Simulation summary

BaZnSe2 (P42/m), substitutional In impurity at the Zn site, 1 of 8 replaced by HSE06 → substitutional energy 1.95 eV
zinc-blende ZnS (F-43m), Te substituting for S, 1 in 16 by PET-OMat-S (machine-learned potential) → substitutional energy 1.12 eV
MnRh2S4 (I41/amd), substitutional Al impurity at the Rh site, 1 of 8 replaced by MACE-MPA-0 (machine-learned potential) → substitutional energy -1.59 eV
iridium(IV) oxide (P42/mnm), substitutional Te impurity at the Ir site, 1 of 16 replaced by r2SCAN+D3(BJ)-ATM → substitutional energy 0.90 eV
beta-tricalcium dinitride, substitutional Ag impurity at the Ca site, 1 of 18 replaced by r2SCAN → substitutional energy 3.23 eV
InAl3P4 (P-4m2), substitutional Sn impurity at the In site, 1 of 4 replaced by optB88-vdW (remark: doubtful: it includes the strain energy of another functional's geometry) → substitutional energy 1.28 eV
wolframite-type magnesium wolframate (P2/c), substitutional Ge impurity at the W site, 1 of 8 replaced by r2SCAN (remark: doubtful: two programs disagree under PBEsol) → substitutional energy 6.76 eV
ScHf2Cu9 (C2/m), substitutional Ag impurity at the Cu site (site 3 of 3), 1 of 27 replaced by r2SCAN → substitutional energy 0.69 eV
GaBiTe2 (R-3m), substitutional P impurity at the Te site, 1 of 14 replaced by r2SCAN+rVV10+SOC (remark: doubtful) → substitutional energy 0.76 eV
Sr2Al3Sn (R-3m), substitutional Na impurity at the Sr site, 1 of 8 replaced by PET-OMat-S (machine-learned potential) → substitutional energy 1.09 eV
In3Ga2P5 (Cm), substitutional Cd impurity at the In site (site 1 of 3), 1 of 9 replaced by PBEsol+D3(BJ) (remark: doubtful: it includes the strain energy of another functional's geometry) → substitutional energy 1.02 eV
Cd3Se2Te (Fdd2), substitutional P impurity at the Se site (site 2 of 3), 1 of 8 replaced by HSE06 (remark: doubtful: it includes the strain energy of another functional's geometry) → substitutional energy 2.55 eV
YCu4Ga6 (P-6m2), Ge substituting for Ga (12-fold site), 1 in 18 by HSE06 → substitutional energy 0.58 eV
SrIr2P2 (P32), Fe substituting for Ir (site 1 of 2), 1 in 18 by r2SCAN → substitutional energy 1.14 eV
YPt2Pd3 (C2/m), Zn substituting for Pt (next to 6 Pd and 6 Pt), 1 in 12 by PBEsol → substitutional energy -0.38 eV
BaSrGe2 (Pmc21), substitutional Rb impurity at the Ba site, 1 of 8 replaced by HSE06 → substitutional energy 1.37 eV